Calculated properties

Q: What does DFT (r2SCAN) give for Ba$_3$In$_2$Ga$_2$Ge$_4$ in P-3m1?
A: The average QTAIM atomic volume of Ba is 29.0 Å^3, the average QTAIM atomic volume of In is 24.8 Å^3, the average QTAIM atomic volume of Ga is 25.8 Å^3 and the average QTAIM atomic volume of Ge is 30.6 Å^3.

Task: estimate the r2SCAN+rVV10 shifted to the HSE06 gap result for Rb3TaPo3Se in R3m.
Answer: ordinary refractive index at 589 nm 3.00 and refractive index n$_c$ at 589 nm 2.57